Within DD-PBE0 on HSE06 geometries, Li on Mg's site next to Na on Mg's site in MgO in Fm-3m (charge -1, spin 1/2, about Cs symmetry, nucleus: O with 6 Mg at 2.11 to 2.17 Å, 2.7 Å from the atom with the most spin) (remark: HSE06, which gave the structure, may spread the hole too far) is found to have an isotropic hyperfine interaction with the oxygen-17 nucleus of -18.7 MHz, an A_dip(¹⁷O) (A∥ = A_iso + 2A_dip) of -20.3 MHz, a ¹⁷O CQ of -2.38 MHz and a site spin magnetisation (Voronoi-cell integration) of 0.117 electrons.
Within DD-PBE0, the V_O+H complex in a-InMgO with In:Mg = 5:1 (sample size 6 (sites that can act as electron traps), Fermi level at EC) (remark: a learned potential made the glass; not checked against measurements) is found to have a percentage of sites whose stable charge state is +1 of 100 %.
Within r2SCAN-D4//ωB97X-D3(BJ), gaseous Fe(CO)4(PF3) (name: tetracarbonyl(trifluorophosphine)iron) (remark: not checked against measurements; the double hybrid and the other functionals disagree) is found to have a vertical IP of 8.73 eV and an ionization energy (adiabatic) of 8.09 eV.
The fluorine–chlorine complex (F_O–Cl_O) in monoclinic ZrO2 (charge +1, spin 1/2, on the O site with 3 Zr at a mean 2.09 Å and the O site with 3 Zr at a mean 2.09 Å, about C1 symmetry, nucleus: Cl with 3 Zr at 2.45 to 2.64 Å, 1 F at 2.61 Å and 3 O at 2.69 to 2.79 Å, part of the defect, 2.45 Å from the atom with the most spin) was studied in HSE, where its ³⁵Cl quadrupole coupling constant equals 10.3 MHz, its EFG asymmetry (Vxx − Vyy)/Vzz equals 0.67, its site spin magnetisation (Voronoi-cell integration) equals 0.022 electrons, its atomic p spin population ρp (PAW sphere) equals -0.002 electrons and its d-projected spin magnetization within the atom's PAW sphere equals 0.006 electrons.
Within r2SCAN ΔSCF on HSE06 geometries, a Hf atom (bonded to 6 O at 1.96 to 2.44 Å; 4.1 Å into the amorphous HfO2 from the SiO2/HfO2 interface nearest the channel's lower face) in a stack of HfO2/SiO2 (La-doped) on Si(001) (remark: atoms' shifts narrowly missed their lab check; one small model of the interface; a final state kept from drawing electrons into an empty level; the frozen core made Hf's shifts 21% too large in test molecules) is found to have a Hf 4f chemical shift from the average binding energy in the bulk-like region of the amorphous HfO2 of 0.10 eV.
the reaction Si3H8* → SiH3SiHSiH3* + H* on Si-terminated NbSi2(10-12) precovered with 7.8 CH3 per nm² (slab area 1.53 × 10⁻¹⁴ cm² per cell) was studied in RPBE//rev-vdW-DF2 (remark: the surface itself rearranges; it may split as it lands; the barrier may be too high, as the path starts above the reactants' lowest state; the layer rearranges into a higher form than its reference, and a lower one may exist; may include a further rebuilding of the surface; the reactant is unbound in this method, so this means little), where its activation energy (Ea) relative to the adsorbed reactant state equals 2.36 eV.
Within r2SCAN+rVV10//rev-vdW-DF2, the reaction Al(CH3CH(CH2)CH3)3* → Al(CH3CH(CH2)CH3)2* + CH3CH(CH2)CH3* on Al/Ni-terminated NiAl(110) precovered with 2.4 Me-amd per nm² (1.64 nm² cell, Me-amd: N,N'-dimethylacetamidinate) (remark: the same calculation in rev-vdW-DF2 missed its lab check on clean surfaces' barriers; the layer rearranges into a higher form than its reference, and a lower one may exist; it binds differently on the clean surface) is found to have a coverage-induced shift of the transition-state energy from its clean-surface value, both relative to the gas phase of 0.88 eV.
Substitutional Zn on the B site in cubic BN (total magnetization (μB): 2 for q = +1, 1 for q = 0) was studied in r2SCAN + one-dimensional multiphonon theory with HSE06 coupling (remark: one charge would lose its carrier to a band; the carrier changes its orbital on the way; depends on the cell's size; such values missed their lab check badly, and real capture can be far faster), where its direct NMP hole capture cross section, 300 K, charge state 0 equals 1.4e-15 cm².
Within r²SCAN, P substituting for Ni at the (111) twin boundary in MnP-type NiSi (0.88 solute atoms per nm²) is found to have a shortest P–Ni interatomic distance of 2.24 Å, a shortest P–Si interatomic distance of 2.36 Å and an expansion normal to the boundary relative to the clean boundary of 0.09 Å.
Within ωB97M-V on a saddle from the learned potential OrbMol-v2, the gas-phase protolysis IrF6 + H2O2 → Ir(OOH)F5 + HF (remark: not checked against measurements; DFT didn't confirm this saddle; strong spin-orbit coupling is left out) is found to have a doublet transition-state energy without ZPE, relative to the free reactants of 70.4 kJ mol⁻¹.
Within GGA-PBEsol, non-polar orthorhombic (Pbcn) Hf0.5Zr0.5O2 with Se on 3.12% of the anion sites (relaxed lattice parameters and positions (zero stress), one Hf16Zr16O62Se2 SQS, no configurational averaging) (remark: not checked against measurements) is found to have a ΔE relative to the polar Pca2_1 phase of 39.6 meV per formula unit.
Within r²SCAN, Sb substituting for Si at the coincidence NiSi2–TiN interface (Si-terminated NiSi2(111), N-terminated TiN(111)) (A = 0.88 nm² per solute, coincidence lattice of 7:12 surface meshes, azimuthal rotation 10.9°, TiN strained by -2.8% and -2.8%) (remark: this method missed its lab check; an idealized interface, with no sites tried inside the TiN; the fracture surfaces are metastable; the conductor would break within itself first) is found to have a free-surface minus interface segregation energy per solute atom (Rice-Wang, negative = embrittling), with the solute on the NiSi2 fracture surface of -2.04 eV and a solute-induced change in the work of separation per unit area, with the solute left on the NiSi2 fracture surface of -0.37 J m-2.
Within G0W0@ωB97X-D3(BJ)//ωB97X-D3(BJ), gaseous NiCl2(PH3) (name: dichloro(phosphine)nickel) (remark: not checked against measurements) is found to have a binding energy of occupied level 1, counted from the highest, with levels of like energy grouped of 9.9 eV, a binding energy of occupied level 2, counted from the highest, with levels of like energy grouped of 10.2 eV, a binding energy of occupied level 3, counted from the highest, with levels of like energy grouped of 10.7 eV, a binding energy of occupied level 4, counted from the highest, with levels of like energy grouped of 10.9 eV, a binding energy of occupied level 5, counted from the highest, with levels of like energy grouped of 11.0 eV and a binding energy of occupied level 6, counted from the highest, with levels of like energy grouped of 11.2 eV.
Within r2SCAN+rVV10, the (10-10) surface of GaN, capped with one OH per top-layer Ga and one H per top-layer N, after uptake of 2.0 HCl per nm² (periodic surface cell, 0.99 nm² in area) is found to have a Q_Bader (mean, before modification) of surface O that ends up bonded to 1 added H of -1.26 e and a mean QTAIM (Bader) atomic charge of surface O in the modified surface, 1 added H attached of -1.23 e.
A Ga atom (bonded to 5 O; 3.78 Å from the defect) at an O vacancy holding one H (charge -1; as H on metal; the missing O was bonded to 3 Ga; nearest metals Ga at 1.8 Å, Ga at 1.8 Å, Ga at 2.6 Å, Ga at 3.4 Å and Ga at 3.5 Å) in amorphous indium gallium oxide with an atomic In:Ga ratio of 1:5 was studied in HSE06 on r2SCAN geometries (remark: such values missed their lab check; a learned potential made the glass; metals trap two of the electrons, and in HSE06 such forms are almost never as stable as charge +1; includes a lasting rearrangement of the glass), where its nuclear quadrupole coupling constant C_Q of ⁷¹Ga equals -17.2 MHz.
Within r²SCAN, a phosphorus atom occupying a sulfur lattice site (P_S) in zinc-blende ZnS in F-43m is found to have a net atomic charge of P from Bader analysis, defect charge state -1 of -0.94 e.
Within HSE, the copper–nitrogen complex (Cu_i–N_O) in baddeleyite-type HfO2 (charge -1, spin 1/2, on the O site with 4 Hf at a mean 2.20 Å, about C1 symmetry, nucleus: O with 4 Hf at 2.06 to 2.34 Å and 1 Cu at 2.24 Å, 2.24 Å from the atom with the most spin) (remark: this charge is never the stable one) is found to have an isotropic hyperfine interaction with the oxygen-17 nucleus of -43.1 MHz, an A_dip(¹⁷O) (A∥ = A_iso + 2A_dip) of -9.36 MHz, a ¹⁷O CQ of 1.20 MHz, an EFG asymmetry (Vxx − Vyy)/Vzz of 0.19, a site spin magnetisation (Voronoi-cell integration) of 0.068 electrons and a s contribution to the site's PAW-sphere spin magnetisation of 0.005 electrons.
Within RPBE on rescaled r2SCAN geometries, Ar trapped at a vacancy of Si in ZrSi2 in Cmcm (the lowest of the inequivalent Si sites, Ar next to 12 Si and 4 Zr) (remark: not checked against measurements; includes the vacancy's move to another kind of site) is found to have an interstitial Ar–vacancy binding energy without zero-point correction (positive = attractive) of 3.58 eV and an energy released when the vacancy captures an interstitial Ar atom (positive if exothermic, with r²SCAN zero-point correction) of 3.59 eV.
An O atom (bonded to 3 In and 1 Zn; to 2 In and 2 Zn without the defect; 2.92 Å from the defect) at an O vacancy with one H 4.2 Å away (charge -1; as H on metal; the missing O was bonded to 2 In, 1 Ga and 1 Zn; the metals nearest to the vacant site are In at 1.6 Å, In at 2.0 Å, Zn at 2.2 Å, Ga at 3.3 Å and Ga at 3.4 Å) in amorphous InGaZnO4 (a-InGaZnO4) was studied in LAK on r2SCAN geometries (remark: such values missed their lab check; a learned potential made the glass; metals trap two of the electrons, and in HSE06 such forms are almost never as stable as charge +1), where its ¹⁷O NMR quadrupolar coupling parameter C_Q equals -2.24 MHz.
the gas-phase oxidative addition Ru(PhEt) + HF → RuH(PhEt)F (PhEt: ethylbenzene) was studied in ωB97M-V//ωB97X-D3(BJ) (ωB97X-V for some structures) (remark: this method missed its lab check on transition metals' reaction enthalpies), where its reaction enthalpy ΔHr (298 K) equals -162.8 kJ mol⁻¹, its ΔG_rxn (100 °C, 1 bar) equals -105.8 kJ mol⁻¹, its ΔG_rxn (200 °C, 1 bar) equals -90.0 kJ mol⁻¹, its ΔG_rxn (300 °C, 1 bar) equals -74.1 kJ mol⁻¹ and its ΔG_rxn (400 °C, 1 bar) equals -58.2 kJ mol⁻¹.
AlAs (F-43m) with Ge on 6.25% of the As sites (1.4×10²¹ cm⁻³) (periodic array of neutral dopants, at the undoped r2SCAN lattice, no spin-orbit coupling) was studied in r²SCAN (remark: not checked against measurements), where its hole–dopant coupling strength (RMS matrix element × cell volume, Δk = 0.78 Å⁻¹, 0.18 eV from the VBM) equals 140 eV Å³.
an O vacancy with added N near the interface of amorphous HfO2 on amorphous InGaZn4O7 (0.2 Å into the amorphous HfO2 from interface 1) was studied in HSE (remark: one site in one model; the defect moves or rebonds away from this site; a lower structure may be missing; the passivant doesn't stay bonded at the defect; a nearby site is lower; a lower state of another sort isn't counted; includes a wider rearrangement of the stack; not checked against measurements), where its N binding energy with EF at the valence band edge of a-InGaZn4O7 (free-atom reference, positive = bound) equals 7.74 eV and its energy required to remove the N atom to a free atom, with the Fermi level at midgap of amorphous InGaZn4O7 equals 4.03 eV.
Within r²SCAN, an O atom (bonded to 3 In; to 4 In without the defect; 1.56 Å from the defect) at interstitial H (charge -1; as a hydroxyl; nearest metals In at 2.5 Å, In at 2.5 Å, In at 2.6 Å, In at 2.8 Å and In at 3.2 Å) in amorphous indium gallium oxide with an atomic In:Ga ratio of 3:1 (remark: such values missed their lab check; a learned potential made the glass; metals trap two of the electrons, and in HSE06 such forms are almost never as stable as charge +1; includes a lasting rearrangement of the glass; the sign means little, as η is near 1) is found to have a ¹⁷O NMR quadrupolar coupling parameter C_Q of -2.07 MHz and an electric-field-gradient (EFG) asymmetry η of 0.92.
Within DD-PBE0 on r2SCAN geometries, an extra Co atom in amorphous In2O3 (Fermi level at mid-gap) (remark: not checked against measurements; a learned potential made the glass) is found to have a most stable charge state of 3 e.
An O atom (in C5MoO5; bonded to C, and to 3 Ta of the surface; one of 3 alike) of the adsorbed product of the step Mo(CO)6 → Mo(CO)5* + CO* on bare Ta(110) (coverage 0.81 per nm²) was studied in RPBE ΔSCF on r2SCAN+rVV10 geometries (remark: its lab check passed, but had no case like this; the product may have lower forms), where its O 1s core-level binding energy (CLBE, Fermi-level reference, aligned to one measured peak) equals 532.11 eV.
Ru(acac)3* → Ru(acac)2* + acac* on H-precovered Ru(10-15) (8.9 H/nm²) (1.69 nm² cell, acac: acetylacetonate) was studied in harmonic transition-state theory on rev-vdW-DF2 (remark: this method missed its lab check on clean surfaces' barriers; may be too fast, as any rise to the separated fragments isn't counted), where its log10 of the forward rate constant in s⁻¹ at 200 °C equals 10.1, its log10 of the forward rate constant in s⁻¹ at 300 °C equals 10.7, its log10 of the forward rate constant in s⁻¹ at 400 °C equals 11.0 and its common logarithm of the reaction probability per surface collision from the gas phase at 300 °C, layer blocking not included equals 0.0.
Within r2SCAN+rVV10, the reaction Si-O + CH3OH → Si-OCH3 + H-O of one molecule with one Si-O bond in amorphous SiOCN (hydrogen content 11 at.%, cell composition Si40O40N18C10H14) (before reaction, with the molecule sitting by one 1.6 Å bond taken as typical, where the attacked silicon bonds to 3 O and 1 C and the departing oxygen bridges 2 Si at 120°) (remark: the glass is a bond-switching model) is found to have a QTAIM charge of the attacked Si center of 3.14 e, a net Bader charge on the departing O of -1.64 e, a net Bader charge on the reacting molecule's O of -1.18 e and a Bader charge q(H) of the transferred atom of 0.62 e.
Cu self-diffusion along the coincidence interface of Cu(111) with Ti-terminated TiN(111) (near-coincidence 4:3 cell, rotated through 30°, TiN layer under -2.4% and -2.4% in-plane strain) was studied in GGA-PBEsol (remark: the same calculation in r2SCAN missed its lab check; an idealized interface), where its E_f(V_Cu) equals 1.15 eV and its formation energy E_f of the Cu self-interstitial defect equals 1.84 eV.
Ge impurity in molybdenum silicide (Mo3Si) in Pm-3n (element-rich limits at μi = μi(pure element) or where a vacancy formation energy reaches zero, other compounds neglected) was studied in optB86b-vdW on r2SCAN geometries (remark: not checked against measurements; this route is in doubt), where its Q_int (equilibrium, Mo-rich, from the most stable site) equals 7.89 eV and its Q_int (equilibrium, Si-rich, from the most stable site) equals 6.67 eV.
A Ga atom (with a share of the trapped electrons; neighbours O at 1.87, 1.99 and 2.07 Å; nearest metal In at 2.62 Å; 1.78 Å from the defect) at an O vacancy holding one H (charge -1; as H on metal; the missing O was bonded to 2 In and 1 Ga; nearest metals In at 1.6 Å, Ga at 1.8 Å, In at 2.5 Å, Ga at 3.1 Å and Ga at 3.3 Å) in amorphous In-Ga oxide (In:Ga = 1:2) was studied in r²SCAN (remark: such values missed their lab check; a learned potential made the glass; metals trap two of the electrons, and in HSE06 such forms are almost never as stable as charge +1), where its nuclear quadrupole coupling constant C_Q of ⁷¹Ga equals -39.6 MHz and its electric-field-gradient (EFG) asymmetry η equals 0.15.
Within HSE06 ΔSCF, a Si atom (bonded to 4 O at 1.59 to 1.64 Å; 2.2 Å from the defect's centre; 1.5 Å into the amorphous SiO2 from the interface) at an O vacancy (charge +2; 0.6 Å into the amorphous SiO2 from the interface) in a stack of orthorhombic Hf0.5Zr0.5O2(100)/amorphous SiO2 stack (remark: atoms' shifts narrowly missed their lab check; one small model of the interface; the alloy is an ordered stand-in; includes a wider rearrangement of the stack; atoms move off their sites; the frozen core made Si's shifts 12% too large in test molecules) is found to have a ΔEB(Si 2p) relative to the same atom in the defect-free system of 0.47 eV.
Be on Ga's site next to Ti on Ga's site in β-Ga2O3 in C2/m (charge +1, spin 1/2, on the Ga site with 4 O at a mean 1.84 Å and the Ga site with 6 O at a mean 2.00 Å, about Cs symmetry, nucleus: O with 1 Be at 1.59 Å and 2 Ga at 1.83 to 1.94 Å, 2.68 Å from the atom with the most spin, mean of 2 alike) was studied in HSE, where its atomic p spin population ρp (PAW sphere) equals 0.021 electrons.